DFT results

Q: What does hybrid DFT (HSE06) give for HgAl₂Ge₂O₆ (space group P3̄1m)?
A: The total magnetic moment per atom is 0.0 μB per atom.

Q: What does HSEsol give for ordered In₀.₂₅Al₀.₇₅N (space group Pmn2₁)?
A: The total magnetic moment per atom is 0.0 μB per atom.

Q: What does r2SCAN+rVV10 give for Ru₃PdIn₄ (space group Im3̄m)?
A: The total magnetic moment per atom is 0.0 μB per atom.

Q: What does DFT (r2SCAN) give for LiBaIrF₆ (space group P2₁/c)?
A: The total magnetic moment per atom is 0.0 μB per atom.

Q: What does DFT (r2SCAN) give for CsNi₂Te₂ (space group I4/mmm)?
A: The total magnetic moment per atom is 0.0 μB per atom.

Q: What does DFT (r2SCAN) give for LiCuSb (space group P-6m2)?
A: The total magnetic moment per atom is 0.0 μB per atom.

Task: estimate the hybrid DFT (HSE06) result for MgGeTeO₆ (space group P4₂nm).
Answer: total magnetic moment per atom 0.0 μB per atom

Q: What does HSEsol give for LaP (space group P6₃/mmc)?
A: The total magnetic moment per atom is 0.0 μB per atom.

Q: What does DFT (r2SCAN) give for Nb2Ru6B (space group Fm-3m)?
A: The total magnetic moment per atom is 0.0 μB per atom.

Task: estimate the DFT (r2SCAN) result for Mg₅Hf₇Zr₂N₁₄ (space group C2/m).
Answer: total magnetic moment per atom 0.0 μB per atom

Task: estimate the HSE06+D3 result for Na2BaBi2 (space group R-3m).
Answer: total magnetic moment per atom 0.0 μB per atom

Q: What does DFT (r2SCAN) give for YSeS (space group P2₁/c)?
A: The total magnetic moment per atom is 0.0 μB per atom.

Task: estimate the r2SCAN+rVV10 result for Hg2GeSe4 (space group I-42m).
Answer: total magnetic moment per atom 0.0 μB per atom

Q: What does r2SCAN+rVV10 give for 1T-ZrS₂ (space group P3̄m1)?
A: The total magnetic moment per atom is 0.0 μB per atom.

Q: What does r2SCAN+rVV10 give for CuCdPtTiO₆ (space group P222₁)?
A: The total magnetic moment per atom is 0.0 μB per atom.

Q: What does DFT (r2SCAN) give for Cu2O3 (space group Fdd2)?
A: The total magnetic moment per atom is 0.0 μB per atom.

Q: What does DFT-PBEsol give for YRuIrSn (space group F-43m)?
A: The total magnetic moment per atom is 0.0 μB per atom.

Task: estimate the r2SCAN+rVV10 result for Y₄N₃Br (space group R3̄m) (remark: the magnetic order is undecided).
Answer: total magnetic moment per atom 0.1 μB per atom

Task: estimate the DFT (r2SCAN) result for BaCd₁₇Pb (space group R3m).
Answer: total magnetic moment per atom 0.0 μB per atom

Task: estimate the DFT (r2SCAN) result for FeIn₂SnO₆ (space group R3) (remark: the magnetic order is undecided).
Answer: total magnetic moment per atom 0.0 μB per atom

Q: What does DFT (r2SCAN) give for ScHf4N4 (space group I4/m)?
A: The total magnetic moment per atom is 0.0 μB per atom.

Task: estimate the DFT (r2SCAN) result for NdCoC₂ (space group Cc) (remark: 4f moments left out; the magnetic order is undecided).
Answer: total magnetic moment per atom 0.0 μB per atom

Task: estimate the DFT (r2SCAN) result for Zn₂TiGeN₄ (space group I4̄).
Answer: total magnetic moment per atom 0.0 μB per atom

Task: estimate the r2SCAN+rVV10 result for Y₂MnTe₇ (space group Cmmm) (remark: the magnetic order is undecided).
Answer: total magnetic moment per atom 0.5 μB per atom

Task: estimate the DFT (r2SCAN) result for Tm₅Pb₂Ge₂ (space group Cmce) (remark: 4f moments left out).
Answer: total magnetic moment per atom 0.0 μB per atom

Task: estimate the hybrid DFT (HSE06) result for Li₅Cu₄V₃S₁₂ (space group P222).
Answer: total magnetic moment per atom 0.0 μB per atom

Task: estimate the hybrid DFT (HSE06) result for Bi₂O₃ (space group Pbcn).
Answer: total magnetic moment per atom 0.0 μB per atom

Task: estimate the DFT (r2SCAN) result for Hf₄Ni₃CuSn₄ (space group P4̄3m).
Answer: total magnetic moment per atom 0.0 μB per atom

Q: What does hybrid DFT (HSE06) give for PdSi₂O₅ (space group Pnma)?
A: The total magnetic moment per atom is 0.0 μB per atom.

Q: What does DFT (r2SCAN) give for DyNiSb₂ (space group P4/nmm) (remark: 4f moments left out)?
A: The total magnetic moment per atom is 0.0 μB per atom.

Task: estimate the DFT (r2SCAN) result for NaBiTe₂ (space group Fd3̄m).
Answer: total magnetic moment per atom 0.0 μB per atom

Q: What does HSEsol give for (SF3)(BF4) (space group R3)?
A: The total magnetic moment per atom is 0.0 μB per atom.